FeU3(PO4)6 (R3) by r2SCAN+U => mean Bader atomic volume of iron 7.4 Å^3, mean Bader atomic volume of uranium 15.7 Å^3, mean Bader atomic volume of phosphorus 2.9 Å^3, mean Bader atomic volume of oxygen 17.2 Å^3
La3SnTe2 (C2/c) by r2SCAN+rVV10 (remark: metallic, and in good metals electrons carry most of the heat) => ratio of bulk to shear moduli (K/G) 1.82, speed of longitudinal sound waves 3.90 km s⁻¹, shear sound velocity 2.20 km s⁻¹, average acoustic velocity 2.44 km s⁻¹, θD 224 K, minimum phonon thermal conductivity 0.44 W/m-K
Sr2SeS (R3m) by r2SCAN+rVV10 => energy spacing of the two uppermost valence bands 0.00 eV
LaFe4Ga8 (I4/mmm) by DFT-r2SCAN => maximum ρλ over the transport axes 25.3 ×10⁻¹⁶ Ω m²
DyMn2Si2 (I4/mmm) by DFT-r2SCAN => K0 130 GPa
SrPtSb (P-6m2) by r2SCAN+rVV10 => position of the reflectivity dip 510 nm, dip reflectivity R_dip 33 %
NaGdGeO4 (Pnma) by DFT-r2SCAN => average spin moment per Gd atom including induced moments 7 μ_B
Ba2Pd6InGa (R-3) by DFT-r2SCAN (remark: metallic, and in good metals electrons carry most of the heat) => ratio of bulk to shear moduli (K/G) 4.07, speed of longitudinal sound waves 3.46 km s⁻¹, shear sound velocity 1.49 km s⁻¹, average acoustic velocity 1.68 km s⁻¹, θD 178 K, minimum phonon thermal conductivity 0.45 W/m-K
TlSbCl6 (C2/c) by r2SCAN+rVV10 shifted to the HSE06 gap => direct-transition absorption onset at α = 1 × 10⁴ cm⁻¹ 3.51 eV, theoretical offset of the absorption onset above the band gap 0.10 eV, direct-transition absorption onset at α = 10 × 10⁴ cm⁻¹ 3.73 eV, direct contribution to the absorption coefficient at 589 nm 0.00 per μm, photovoltaic efficiency limit of a 0.5 μm film from direct optical transitions 1.2 %
Au5Sb (C2/m) by DFT-r2SCAN => closest Au–Au contact distance 2.91 angstrom, shortest Au–Sb distance 2.95 angstrom
Ca2AmSbO6 (Pc) by DFT-HSE06 => theoretical bandgap energy 3.28 eV
SrAg2SnS4 (I222) by DFT-r2SCAN => energy spacing of the two uppermost valence bands 1.91 eV
ilmenite-type magnesium metastannate (R-3) by DFT-r2SCAN => EFG Vzz (Mg) 0.63 ×10²¹ V/m², Mg-site field-gradient asymmetry parameter 0.00, abs(CQ) for Mg 3.04 MHz, frequency of the uppermost Mg NQR line 0.911 MHz, EFG Vzz (Sn) 4.50 ×10²¹ V/m², Sn-site field-gradient asymmetry parameter 0.00
KCuOsCl6 (C2) by r2SCAN+rVV10 => Cu magnetic moment 0.39 μ_B, Os magnetic moment 0.86 μ_B
Y10In3Bi3 (P-62m) by DFT-r2SCAN => n(Y 4d) per atom summed over filled states 2.0, normalized first moment of the occupied Y 4d projected density of states about EF -1.58 eV, n(In 5s) per atom summed over filled states 1.2, normalized first moment of the occupied In 5s projected density of states about EF -5.57 eV, n(In 5p) per atom summed over filled states 2.7, normalized first moment of the occupied In 5p projected density of states about EF -1.43 eV
La2PtAg (P2_1/m) by DFT-r2SCAN => ΔHf -0.78 eV/atom